Computed values

[r2SCAN] Ni16Nb6Si7 in Fm-3m, (100)-oriented surface, outermost layer Nb, subsurface 4 Ni: work function = 4.62 eV
[r2SCAN] Sn7La3 in Cmmm, (010)-oriented surface, outermost layer Sn, subsurface La: work function = 3.31 eV
[r²SCAN+U] NaCaMn2H2P3O12 in C2/c, (110)-oriented surface, outermost layer O, subsurface O and MnH2O: surface energy = 0.64 J/m2
[r²SCAN with HSE06 band edges] BaCl2·H2O in Pnma, Cl-site vacancy (VCl), on the 4c site with fractional coordinates (0.4, 0.25, 0.38): emission width at 300 K (hole capture at charge 0) = 0.57 eV
[r²SCAN with HSE06 band edges] Al4BaO7 in Pnma, H interstitial (H_{i}), at the chemical potential limit most favorable to the defect (remark: further charges may be stable): formation energy with Fermi level at valence band top (charge +1) = -2.36 eV, formation energy with Fermi level at valence band top (charge -1) = 6.10 eV
[DD-RSH-CAM] ordered Cd0.5Zn0.5Te in Cm, Te-site vacancy (VTe), at (0.44, 0, 0.79), Wyckoff 2a: transition level above valence band (+2/0) = 0.79 eV, transition level below conduction band (+2/0) = 1.47 eV, transition level above valence band (0/-2) = 1.87 eV, transition level below conduction band (0/-2) = 0.39 eV
[r2SCAN] ScNb0.5Ta0.5O4 in P2/c, random alloy: volume = 11.6 Å³/atom
[r2SCAN] In4Ba3O9 in R32, (10-11)-oriented surface, outermost layer 2 O, subsurface Ba: empty surface states below conduction bottom = 0.12 eV, tensile surface stress averaged over directions = 0.9 N/m
[r2SCAN] CaSr2O3 in P-3m1, (10-11)-oriented surface, outermost layer half a layer of Sr, subsurface O and Ca, from the bulk band edges: electron affinity = -0.37 eV
[r2SCAN] cubic CdRbF3 in Pm-3m, (210)-oriented surface, outermost layer half a layer of RbF, subsurface CdF2: empty surface states below conduction bottom = 0.34 eV, tensile surface stress averaged over directions = 0.4 N/m
[r²SCAN+rVV10] HgSbAs in R3m, (10-17)-oriented surface, outermost layer As, subsurface Sb: work function = 4.69 eV
[HSE06] C12H16CaK2N12O16 in C2/m, N-site vacancy (VN), 4g site at (0, 0.15, 0) (remark: further charges may be stable): transition level above valence band (+1/0) = 3.18 eV, transition level below conduction band (+1/0) = 3.02 eV, transition level above valence band (0/-1) = 5.12 eV, transition level below conduction band (0/-1) = 1.08 eV
[r²SCAN with HSE06 band edges] brannerite-type V2ZnO6, O-site Cl (Cl_{O}), Wyckoff position 4i (0.35, 0, 0.89): zero phonon line (hole capture at charge 0) = 2.41 eV, relaxation energy (hole capture at charge 0) = 0.43 eV, mean phonon energy (hole capture at charge 0) = 90 meV, lower bound on the Huang Rhys factor (hole capture at charge 0) = 4.8, classical barrier to nonradiative capture (hole capture at charge 0) = 2.28 eV, emission peak if radiative (hole capture at charge 0) = 1.98 eV
[r²SCAN+rVV10] AsTeSe in C2/m, (51-2)-oriented surface, outermost layer As (out of AsTeSe), subsurface TeSe (out of AsTeSe) and AsTeSe: tensile surface stress averaged over directions = 0.2 N/m
[r2SCAN] B19 Mg0.5Cd0.5, (001)-oriented surface, outermost layer Cd, subsurface Mg: outer atoms move out from slab middle (Cd) = -0.21 Å
[r2SCAN] 12R-AlNaCs2F6, (01-12)-oriented surface, outermost layer Cs, subsurface F, from the bulk band edges: electron affinity = -1.13 eV
[r2SCAN] Sn2AlHf5 in I4/mcm, (100)-oriented surface, outermost layer Hf, subsurface Sn: outer atoms move out from slab middle (Hf) = -0.33 Å
[r²SCAN+rVV10] CuGaGeTe4 in I-4, (101) surface, ending in Te over Ge, from the bulk band edges: ionization energy = 5.42 eV
[r²SCAN with HSE06 band edges] zinc-blende Ge0.5Si0.5, Ge-site Ga (GaGe), at the chemical potential limit most favorable to the defect: formation energy with Fermi level in mid gap = 0.22 eV
[r2SCAN] AuMg3 in P6_3/mmc, (10-11)-oriented surface, outermost layer Mg, subsurface 2 Mg: surface energy = 0.99 J/m2
[r2SCAN] B2 GaRh in Pm-3m, (100)-oriented surface, outermost layer half a layer of Ga, subsurface Rh: work function = 4.38 eV
[r2SCAN] monoclinic ZrO2 in P2_1/c, Zr-site Ca paired with Zr-site Ge (CaZr–GeZr): metastable transition level above valence band (-1/-2) = 0.68 eV, metastable transition level above valence band (-2/-3) = 3.67 eV, metastable transition level above valence band (-3/-4) = 3.26 eV
[r2SCAN] Cu3Ca2O5 in Cmmm, (100)-oriented surface, outermost layer Cu3Ca2O5, subsurface Cu3Ca2O5: outer atoms move out from slab middle (Cu) = -0.03 Å, outer atoms move out from slab middle (O) = -0.03 Å, outer atoms move out from slab middle (Ca) = -0.15 Å
[r2SCAN] SnPtSe in Pca2_1, (100)-oriented surface, outermost layer SnSe, subsurface 2 Pt: work function = 4.80 eV